Calculations on SiH3SiHSiH3(ads) → SiH3SiH(ads) + SiH3(ads) on PtSi(011) with Si termination, axes b < a < c with rev-vdW-DF2 (remark: not checked against measurements) yield a reaction energy at infinite separation of the adsorbed species of -0.45 eV.

With rev-vdW-DF2, we obtain for Mo–ring bond cleavage in Mo(cyclo[CCHCHCHCH])(CO)₂(NO)* on Mo(111) to give adsorbed Mo(CO)₂(NO) and adsorbed cyclo[CCHCHCHCH] (remark: this method puts whole depositions too far uphill) a reaction energy at infinite separation of the adsorbed species of -0.53 eV.

With rev-vdW-DF2//r2SCAN+rVV10, we obtain for the reaction HfCp(NMe2)3 → C11H22HfN3* + H* (by C-H scission; HfCp(NMe2)3 = (cyclopentadienyl)tris(dimethylamido)hafnium) at a full inhibitor layer of benzotriazole (bound by benzotriazole → C6H5N3*; 2.0 per nm²) on clean (110) facet of W (1.48 nm² supercell) (remark: not checked against measurements; a product has no bond to the surface, and might desorb) a ΔE_rxn (separated reactants → adsorbed products) of -0.33 eV.

With RPBE//r2SCAN+rVV10, we obtain for the reaction InMe3 → InMe2* + Me* (dissociative adsorption) on bare Rh(111) (0.99 nm² cell) (remark: not checked against measurements; its electronic state is in doubt; r2SCAN+rVV10's magnetism here may be an artefact) a reaction energy from separated reactants to product of -0.85 eV.